{"compound": "ordered Ge₀.₅Si₀.₅O₂", "space_group": "C222₁, orthorhombic", "system": "+2% uniaxial deformation along [001]", "method": "PBEsol", "average electron effective mass [mₑ]": 0.53}
{"compound": "Ba₂LaNbS₆", "space_group": "C2/m, monoclinic", "system": "biaxially strained by +0.8% in the (001) plane", "method": "PBE", "average electron effective mass [mₑ]": 0.50}
{"compound": "ScAlO₃", "space_group": "R3c, rhombohedral", "method": "LDA", "remark": "doubtful", "average electron effective mass [mₑ]": 2.87}
{"compound": "ordered Zr₀.₂₅Ti₀.₇₅O₂", "space_group": "C222, orthorhombic", "method": "PBEsol", "average electron effective mass [mₑ]": 0.63}
{"compound": "SnSi₅Ge₆", "space_group": "P4̄m2, tetragonal", "system": "+2.25% shear, axes [110] and [001]", "method": "PBE", "remark": "doubtful: the gap is so narrow that the bands may be inverted", "average electron effective mass [mₑ]": 0.13}
{"compound": "SrAl₂ZrO₆", "space_group": "I4̄2m, tetragonal", "method": "LDA", "average electron effective mass [mₑ]": 1.22}
{"compound": "Ge3Hf3N8", "space_group": "P-6", "method": "PBEsol", "average electron effective mass [mₑ]": 0.32}
{"compound": "HfWO₅", "space_group": "Pmn2₁, orthorhombic", "system": "at p = 8 GPa", "method": "r2SCAN", "average electron effective mass [mₑ]": 0.69}
{"compound": "WO₃", "space_group": "Cmcm, orthorhombic", "system": "+3% shear, axes [001] and [100]", "method": "PBE", "average electron effective mass [mₑ]": 0.37, "measured": "unstrained WO3 (P21/c): electron mass = 0.9 m_e (298 K, approximate value)"}
{"compound": "Mg2Zn3S4Se", "space_group": "R3m", "system": "+4.5% biaxial strain in the (0001) plane, other dimensions held", "method": "PBEsol", "average electron effective mass [mₑ]": 0.16}
{"compound": "BiTaC₂", "space_group": "P6₃mc, hexagonal", "system": "lattice fixed to that of BiVC₂", "method": "r²SCAN+D3(BJ)", "average electron effective mass [mₑ]": 0.44}
{"compound": "CdBiSe₂Cl", "system": "isolated sheet", "method": "PBEsol", "average electron effective mass [mₑ]": 0.16}